Calculated properties

We ran RPBE on Al_4 on TiN(111):F, with F in all sites of the next N layer (lowest-energy structure found, unreacted with the surface) (remark: the same calculation in r2SCAN+rVV10 missed its lab check; rests on an intact structure that is metastable against reacting with the surface; an idealized termination) and found that its E$_{form}$ per atom (vs. bulk metal) is 1.67 eV, its energy released per atom on forming the adsorbed cluster from free gas-phase atoms (positive if exothermic) is 1.49 eV and its energy required to break up into separate 2- and 2-atom clusters on the surface is 2.18 eV.

When substitutional Ga on the Hf site next to substitutional Si on the Hf site in ordered Hf$_{0.5}$Zr$_{0.5}$O$_{2}$ (Pc) (polar orthorhombic phase, Hf and Zr in alternate (001) planes, charge 0, spin 1/2, about C1 symmetry, nucleus: O with 1 Si at 1.74 Å and 1 Zr at 2.39 Å, with the most spin) is calculated with HSE06 (remark: a lower, rearranged state exists), the atomic p spin population ρ$_{p}$ (PAW sphere) is 0.594 electrons.

When Ir_Zr at the prismatic ⟨a⟩ edge dislocation in hexagonal Zr (P6$_{3}$/mmc) (dislocation with 1/3⟨11-20⟩ Burgers vector on the (1$\bar{1}$00) slip plane, line sense along [0001], supercell length 10.2 Å per defect along the line) is calculated with GGA-PBEsol, the Ir nearest-neighbour distance at the dislocation core is 2.62 Å, the Löwdin charge on Ir at the dislocation core is 0.17 e, the core-centre distance of the minimum-energy site is 1.6 Å and the Voronoi excess volume of its most favourable core site before segregation is -4.2 %.

We ran r2SCAN+rVV10 + harmonic transition-state theory on rescaled r2SCAN geometries and vibrations on S$_{i}$ diffusion in tetragonal NTi$_{2}$ (P4$_{2}$/mnm) (ground state S_N with the N atom pushed out, slow direction lying in (001)) (remark: not checked against measurements; the lowest interstitial has a host atom off its site, which may take a high barrier to reach; in the undisturbed crystal it would dissolve less, bind to vacancies more strongly and perhaps move faster; one saddle of the network is mostly a move of host atoms, with an assumed prefactor; reaching this path from the most stable site may cost more) and found that its common logarithm of the diffusion constant in m² s⁻¹ at 100 °C is -45.8, its common logarithm of the diffusion constant in m² s⁻¹ at 400 °C is -28.4, its common logarithm of the diffusion constant in m² s⁻¹ at 800 °C is -20.4, its diffusion E$_{a}$ (local Arrhenius slope, 400 °C) is 2.88 eV and its log10 of the diffusion pre-exponential factor D$_{0}$ (m²/s) at 400 °C is -6.9.

We ran optB86b-vdW on r2SCAN geometries on substitutional Mg on the Si site in hexagonal NbSi$_{2}$ (P6$_{2}$22) (remark: not checked against measurements) and found that its solution energy of Mg relative to bulk Mg and bulk Si is 1.33 eV.

We ran r²SCAN on an O atom (bonded to 2 In and 1 Ga; to 2 In, 1 Ga and 1 Zn without the defect; 1.80 Å from the defect) at interstitial H (charge -1; as a hydroxyl; nearest metals Zn at 2.4 Å, Ga at 2.4 Å, Ga at 2.5 Å, Ga at 2.7 Å and In at 2.9 Å) in a-In–Ga–Zn–O with cation ratio In:Ga:Zn = 3:2:1 (remark: such values missed their lab check; a learned potential made the glass; metals trap two of the electrons, and in HSE06 such forms are almost never as stable as charge +1; includes a lasting rearrangement of the glass) and found that its nuclear quadrupole coupling constant C_Q of ¹⁷O is -3.75 MHz and its asymmetry parameter η of the electric field gradient tensor is 0.66.

When gaseous Ti(OMe)4(SMe2) (name: (dimethyl sulfide)tetramethoxotitanium) is calculated with binary-encounter-Bethe (BEB) theory on G0W0 levels//ωB97X-D3(BJ) (remark: not checked against measurements), the total electron-impact ionization cross section at the peak is 34.8 Å² and the peak position of the electron-impact ionization cross section is 77 eV.

We ran GGA-PBEsol on a 5-atom Pt cluster on θ-TaN(0001), with a full layer of NH in the places of the next N (lowest form found, unreacted with the surface) (remark: the same calculation in r2SCAN+rVV10 missed its lab check; a larger cell may hold a lower, longer shape; rests on an intact structure that is metastable against reacting with the surface; an idealized termination) and found that its per-atom dissociation energy of the supported cluster into isolated adatoms is 1.83 eV, its energy to remove one atom from the cluster as an isolated adatom is 2.76 eV, its E$_{form}$ per atom (vs. bulk metal) is 2.31 eV and its energy required to break up into separate 3- and 2-atom clusters on the surface is 3.02 eV.

When a Si atom (bonded to 1 O at 1.67 Å and 2 Si at 2.32 Å; 0.0 Å from the defect's centre; 0.7 Å into the Si from the interface) at a Si dangling bond (backed by two Si and one O) (charge 0; spin moment 1 μB; 0.7 Å into the Si from the interface) in a stack of HfSiO4 on Si(001) is calculated with HSE06 (remark: one small model of the interface), the ground-state IAO charge of Si is 0.49 e.

When the reaction Al(N(CH3)2)(CH3)* → Al(N(CH3)2)* + CH3* on Al-terminated D023-ZrAl3(110) is calculated with r2SCAN+rVV10//rev-vdW-DF2 (remark: the same calculation in rev-vdW-DF2 missed its lab check), the reaction barrier measured from the adsorbed reactant is 0.83 eV.

When aqueous Si-N acid hydrolysis of Si(NH$_{2}$)$_{2}$(OH)-NHSiH$_{3}$ (SiN cluster model) with H$_{3}$O⁺ (1 M etchant, 6 more waters treated explicitly, associative channel) is calculated with ωB97M-V/SMD//B3LYP-D4 (remark: this method missed its lab check; probably overstates the barrier, as another protonated group would leave first; ωB97M-V's Si-N barriers are far below those from measured etch rates), the gas-phase electronic contribution to the activation free energy at 25 °C is 119.0 kJ/mol, the continuum solvation contribution to the Gibbs energy of activation at 25 °C is -41.1 kJ/mol, the ΔZPE term of the free-energy barrier ΔG‡ at 25 °C is -11.9 kJ/mol, the thermal enthalpy term ΔH‡_therm of the Gibbs energy of activation at 25 °C is -3.9 kJ/mol and the contribution of the entropy of activation to ΔG‡ at 25 °C (−TΔS‡) is 7.8 kJ/mol.

When a shorted capacitor of tetragonal (P42/nmc) Hf0.5Zr0.5O2 (100) between Ni(001) electrodes (8 cation planes thick, ordered alloy, clamped to the polar phase's lattice, pseudocubic indices, fourfold axis in the plane along the polar phase's long axis, fcc Ni strained to fit the film, abrupt single-domain model) is calculated with r2SCAN+rVV10 (remark: not checked against measurements), the magnitude of the out-of-plane electric field in the film is 0.0 MV/cm.

When HCOOH* → COOH* + H* on EtCp-precovered Ir(111) (1.9 EtCp/nm²) (periodic surface cell of 1.61 square nanometres) is calculated with harmonic transition-state theory on optB88-vdW//rev-vdW-DF2 (remark: the same calculation in rev-vdW-DF2 missed its lab check on clean surfaces' barriers; any barrier to entering the layer is left out), the common logarithm of the reaction probability per surface collision from the gas phase at 300 °C, layer blocking not included is -3.4.

When one impact of a neutral 25 eV Ar atom on hydroxylated monoclinic HfO2(001), with 7.6 bridging OH per nm², after adding 7.6 HF per nm² (incident along the normal, aimed at a point 0.1 Å from the highest Hf atom, on a line that passes 0.70 Å from F at the top and 1.99 Å from H at the top, slab at 0 K) is calculated with r²SCAN (remark: not checked against measurements; a longer run might end differently; one trajectory, not a mean), the permanent energy change of the relaxed substrate and any sputtered or scattered species at rest, referenced to the unbombarded substrate and free projectile is 2.88 eV.

When the dissociation of adsorbed CH$_{2}$CNHCH into adsorbed CH$_{2}$CNHC and H on Ni(111) is calculated with r2SCAN+rVV10//rev-vdW-DF2 (remark: not checked against measurements), the reaction energy at infinite separation of the adsorbed species is 0.15 eV.

We ran r2SCAN+rVV10 on r2SCAN geometries on an interstitial Ag atom in OSG (SiCOH) with two methyl groups per three Si atoms (charge state 0, averaged over cells) (remark: not checked against measurements; the glass is a bond-switching model) and found that its migration energy barrier to a distance of 10 Å, referenced to the lowest site is 0.30 eV.